Simulation summary

With DFT-HSE06, we obtain for ZrTi2O (No. 65) (after r2SCAN structural relaxation, unit cell with c < a < b) an average carrier speed at the Fermi level of 4.85 ×10⁵ m/s.

Calculations on a free-standing (001) film of 6 cation layers cut from polar orthorhombic (Pca21) Hf0.5Zr0.5O2 (polar axis c, Hf and Zr in alternate planes, with 1 HF taken up on each face per 26 Å² cell, faces named by its polarization as cut) with r2SCAN+rVV10 (remark: not checked against measurements; the film left that phase as it relaxed, and what it became depends on the search) yield a mean bond length of F bound to 1 cation (at the polarization's negative face) of 1.97 Å, a mean Bader charge of F bound to 1 cation (at the polarization's negative face) of -0.74 e, an average bond length of 2-fold coordinated O at the negative polar surface of 1.96 Å, a mean net atomic charge from Bader analysis for oxygen bonded to 2 cations on the face at the negative end of the polarisation of -1.20 e, an average bond length of 4-fold coordinated O at the negative polar surface of 2.19 Å and a mean net atomic charge from Bader analysis for oxygen bonded to 4 cations on the face at the negative end of the polarisation of -1.37 e.

With B2GP-PLYP-D3(BJ)//ωB97X-D3(BJ), we obtain for the gas-phase dissociative electron attachment e⁻ + SbH2(tBu) → SbH2⁻ + tBu (remark: not checked against measurements) a minimum energy thermochemically required for the reaction at 0 K of 0.81 eV.

Calculations on the reaction CHCC* → CCC* + H* on Si-terminated ZrSi2(021) (axes c < a < b) with rev-vdW-DF2 (remark: this method missed its lab check) yield an intrinsic activation energy of the surface step, from the adsorbed reactant of 1.41 eV.

Calculations on the reaction N-H* + SiMe2(NMe2)2 → N-SiMe2(NMe2)* + HNMe2 (SiMe2(NMe2)2 = bis(dimethylamino)dimethylsilane) on a-Si3N4 with an areal density of 4.3 per nm² for NH2 and 4.3 per nm² for NH (1.16 nm² supercell) with rev-vdW-DF2//r2SCAN+rVV10 (remark: not checked against measurements; its edge-sharing tetrahedra may be unusually reactive; one patch of a glass that a learned potential made; the slab has a lower form) yield an energy of the adsorbed products relative to the separated reactants of -0.82 eV, a ΔE, separated reactants → separated products of -0.41 eV and a reaction energy for desorption of the gaseous product of 0.41 eV.

Calculations on RuO4 over a complete fcc-hollow H adlayer on Ru(0001) (associative (non-dissociative) adsorption at 0.99 nm⁻²) with RPA@PBEsol//r2SCAN+rVV10 (remark: not checked against measurements; at best metastable, as a reacted form is lower in r2SCAN+rVV10) yield an adsorption energy E_ads (negative = exothermic) of -0.39 eV.

With r2SCAN+rVV10 with PBEsol's Born charges and ε∞, we obtain for (Al, Ta) co-doped rutile TiO2 with 1 Al and 1 Ta on Ti sites in 8 formula units (most stable candidate in the search, -2% biaxially strained (001) layer with Cm symmetry, rutile prototype axes with b ≥ a, monodomain at 0 K with no strain relaxation) (remark: this method missed its lab check; the cell is polar, so this may be a frozen ferroelectric's response; undoped rutile TiO2 comes out much too soft) an out-of-plane dielectric constant between fields of ±1 MV/cm of 85.6, a polarisation response to a 1 MV/cm field normal to the film, in the less polarisable sense of 7.48 μC/cm2 and a stored energy density at an out-of-plane field of 1 MV/cm in the stiffer direction of 3.72 J/cm³.

Calculations on Mg-Ti co-doped h-BN-like GaN (16.7% Mg, 16.7% Ti of cation sites), constrained to be planar (zero stress, one Ga32Mg8Ti8N48 special quasirandom structure (SQS)) with DFT-r2SCAN (remark: not checked against measurements) yield a ΔE vs. wurtzite (B4) of 259.6 meV per formula unit.

Calculations on XeF2 adsorbed on hydroxylated monoclinic HfO2(-111), with 2.3 terminal OH, 2.3 bridging OH and 2.3 H2O per nm² (coverage 0.76 per nm², intact) with HSE06-D3//r2SCAN+rVV10 (remark: not checked against measurements; at best metastable, as a reacted form is lower in r2SCAN+rVV10) yield an adsorption energy E_ads (negative = exothermic) of -0.58 eV.

With PBEsol ΔSCF on r2SCAN+rVV10 geometries, we obtain for a C atom (bonded to 2 O and C, and to W of the surface) of intact adsorbed EtCOOH on clean (110) surface of tungsten (coverage 0.88 × 10¹⁴ cm⁻²) (remark: its lab check passed, but had no case like this) a C 1s core-level binding energy relative to EF (calibrated against one experimental peak) of 286.58 eV.

Calculations on intact adsorbed NH2 on bare Mo(110) (coverage 0.89 per nm²) with r2SCAN on r2SCAN+rVV10 geometries yield a WF after adsorption of 4.30 eV.

With DFT-r2SCAN, we obtain for an In atom (bonded to 4 O; to 5 O without the defect; 2.36 Å from the defect) at an O vacancy holding one H (charge -1; as H on metal; the missing O was bonded to 2 In and 2 Ga; nearest metals Ga at 2.1 Å, In at 2.4 Å, Ga at 2.4 Å, In at 2.8 Å and In at 3.2 Å) in amorphous phase of InGaZnO4 (270 K/ps quench) (remark: such values missed their lab check, which had only other elements; a learned potential made the glass; it may ionize in a larger cell; metals trap two of the electrons, and in HSE06 such forms are almost never as stable as charge +1; includes a lasting rearrangement of the glass) a ¹¹⁵In quadrupole coupling C_Q (eQV_zz/h) of 334 MHz and an asymmetry ηQ of the quadrupole coupling tensor of 0.63.

With transition-state theory on HSE06-D3(BJ)//r2SCAN+rVV10, we obtain for the reaction HfCl4 → HfCl3* + Cl* at a full inhibitor layer of acetic acid (bound by AcOH + OH* → C2H3O2* + H2O; 5.7 per nm²) on wurtzite-type CoO(0001) surface with a bridging OH coverage of 5.7 nm⁻² (model of the native oxide of Co) (at a gas pressure of 10 Pa, in a 1.40 nm² simulation cell) (remark: not checked against measurements; an unconfirmed saddle; in the adsorbed product the ligand only bridges to the surface; the product can fall back, so it assumes a further step that takes 1 s; with estimated vibrations) a base-10 logarithm of the per-site net rate in s⁻¹ at 150 °C, assuming no competing reactions of -17.3, a base-10 logarithm of the per-site net rate in s⁻¹ at 250 °C, assuming no competing reactions of -16.5 and a base-10 logarithm of the per-site net rate in s⁻¹ at 350 °C, assuming no competing reactions of -15.9.

Calculations on a substitutional aluminum atom in fcc nickel with RPBE (remark: this method missed its lab check) yield a trace of the relaxation volume tensor of 1.7 Å3, a biaxial strain coefficient of the formation energy, (111) plane, tensile strain positive of -26 meV/% and a ∂E_form/∂ε for [100] uniaxial loading with free lateral relaxation, tensile strain positive of -5 meV/%.

Calculations on gaseous Ni(EtCp)H (name: (ethylcyclopentadienyl)hydridonickel) with ωB97X-D3(BJ) yield a Hirshfeld charge of the nickel atom of 0.20 e, an EtCp ligand charge (Hirshfeld) of -0.03 e, a Hirshfeld charge on the terminal H atom bonded to the central Ni of -0.17 e, an unpaired spin population on nickel from Hirshfeld analysis of 1.62, a Hirshfeld spin population on the ethylcyclopentadienyl ligand of 0.33 and a Hirshfeld spin on the terminal H bound directly to the central Ni of 0.05.

Calculations on the gas-phase reaction HMe-amd → CH3NCCH2 + CH3NH2 (HMe-amd: N,N'-dimethylacetamidine) with ωB97M(2)//PBE0-D3(BJ) (remark: not checked against measurements) yield a reaction enthalpy at 298 K of 151.4 kJ mol⁻¹.

With DFT-r2SCAN, we obtain for a Zn atom (bonded to 4 O; 3.93 Å from the defect) at an O vacancy holding one H (charge +1; as H on metal; the missing O was bonded to 4 In; nearest metals In at 2.1 Å, In at 2.2 Å, In at 2.8 Å, Zn at 3.2 Å and In at 3.2 Å) in amorphous oxide of In and Zn in the atomic ratio 1:1 (remark: not checked against measurements; a learned potential made the glass; includes a lasting rearrangement of the glass; without the cell's charged background, about 0.2 eV higher per unit of positive charge; with the core hole its sign may differ) a ΔEB(Zn 1s, initial state) with respect to the pristine-film Zn average of -0.09 eV and an initial-state Zn 1s core-level shift (CLS) from the same atom's binding energy in the pristine structure of 0.05 eV.

With rev-vdW-DF2, we obtain for the N2H4* → 2 NH2* step on Ir(111) bearing an adlayer of 7.8 NH/nm² (surface cell area 1.03 nm²) (remark: this method missed its lab check on clean surfaces' barriers; the barrier may be too high, as the path starts above the reactants' lowest state; the layer rearranges into a higher form than its reference, and a lower one may exist) a reverse barrier height, Eb,rev, from products at infinite separation on the surface of 1.31 eV and a transition-state energy relative to that on the clean surface, both referenced to the gas phase of 1.28 eV.

With a collision-limit estimate on PBE0-D3(BJ), we obtain for the gas-phase reaction SiCl3(OCH2CF3) → SiCl3 + OCH2CF3 (remark: not checked against measurements) a log10(k∞,max/s⁻¹) at 200 °C of -30.4, a log10(k∞,max/s⁻¹) at 300 °C of -21.6 and a log10(k∞,max/s⁻¹) at 400 °C of -15.4.

Calculations on an O atom (bonded to 1 In, 1 Ga and 2 Zn at 1.94 to 2.19 Å) (the higher in coupling of 2 such) in non-crystalline In–Ga–Zn oxide with [In]:[Ga]:[Zn] = 1:3:2 (undefected host, quenched structure no. 3) with LAK on r2SCAN geometries (remark: such values missed their lab check; a learned potential made the glass) yield a C_Q (e²qQ/h) of ¹⁷O of 2.65 MHz.

With ωB97M-V/C-PCM//B3LYP-D4, we obtain for Ge–Ge bond scission by HF2⁻ in water for the germanium model cluster GeF3–GeH3 (3 additional explicit water molecules, 1 M etchant, associative pathway, not the lowest path found) (remark: this method missed its lab check; rough, as a constrained structure stands in for a saddle; ωB97M-V's barriers for Ge and SiGe are far above those from measured etch rates) a Gibbs free energy of activation ΔG‡ at 25 °C for the greatest climb from the reactants or any previously reached minimum of 132.2 kJ mol⁻¹.

With DD-RSH-CAM, we obtain for a boron-for-oxygen substitution in rutile germania (No. 136) a nearest-neighbour B–O distance, charge state +5 of 1.45 Å, a B displacement from the ideal lattice site, charge state +5 of 1.74 Å, a nearest-neighbour B–O distance, charge state +3 of 1.45 Å, a B displacement from the ideal lattice site, charge state +3 of 1.94 Å, a nearest-neighbour B–O distance, charge state +2 of 1.45 Å and a B displacement from the ideal lattice site, charge state +2 of 1.94 Å.

With DFT-r2SCAN, we obtain for LuNi4As2 (No. 136) (r²SCAN geometry) a ρ₀λ product along a (constant mean free path approximation) of 23.0 ×10⁻¹⁶ Ω m², a product of bulk resistivity and electron mean free path for current along c, with constant mean free path of 11.1 ×10⁻¹⁶ Ω m² and a resistivity-mean free path product ρλ in the constant-λ approximation (from the orientationally averaged conductivity) of 17.0 ×10⁻¹⁶ Ω m².

Calculations on an O atom (bonded to 3 In; 3.80 Å from the defect) at an O vacancy (charge +2; the missing O was bonded to 3 In; nearest metals In at 2.1 Å, In at 2.2 Å, In at 2.3 Å, In at 3.2 Å and In at 3.3 Å) in non-crystalline In–Ga–Zn oxide with [In]:[Ga]:[Zn] = 3:1:1 with DFT-r2SCAN (remark: not checked against measurements; a learned potential made the glass; without the cell's charged background, about 0.2 eV higher per unit of positive charge; with the core hole its sign may differ) yield a ΔEB(O 1s, initial state) with respect to the pristine-film O average of -0.05 eV and an initial-state O 1s core-level shift (CLS) from the same atom's binding energy in the pristine structure of -0.01 eV.